1. CoSi (space group P2₁3), suspended (100)-oriented film, 0.66 nm in thickness,, 12 atomic layers, both faces Co/Si-terminated and cut 0.87 Å above the next Co/Si layer, with 5.2 F atoms/nm² adsorbed in an ordered layer on the top face, 300 K, current along the more conductive in-plane <100> axis: RPBE on rescaled r2SCAN geometries (remark: not checked against measurements; functionals differ widely on its moments; for the clean film: very sensitive to the Fermi level) G_bal/G_bal,clean along the same crystal direction 0.917
2. Ir (space group Fm-3m), free-standing 1.11 nm thick (111) film, 5 atomic layers, with 7.8 O atoms/nm² adsorbed in an ordered layer on the top face, 300 K, current along [10-1]: DFT-r2SCAN (remark: not checked against measurements; for the clean film: its moments are unsure) G_bal/G_bal,clean along the same crystal direction 0.827
3. Rh (space group Fm3̄m), suspended (100)-oriented film, 0.76 nm in thickness,, 4 atomic layers, with 6.9 Cl atoms/nm² adsorbed in an ordered layer on the top face, 300 K, current along [011]: DFT-r2SCAN (remark: not checked against measurements; for the clean film: magnetic here, unlike the bulk, perhaps spuriously; for the clean film: functionals differ widely on its moments) G_bal/G_bal,clean along the same crystal direction 0.820
4. NiAl (space group Pm3̄m), suspended (100)-oriented film, 0.72 nm in thickness,, 5 atomic layers, both faces Al-terminated, with 6.1 F atoms/nm² adsorbed in an ordered layer on the top face, 300 K, current along [010]: PBEsol on rescaled r2SCAN geometries (remark: not checked against measurements; for the clean film: a slightly lower magnetic state may exist) G_bal/G_bal,clean along the same crystal direction 0.635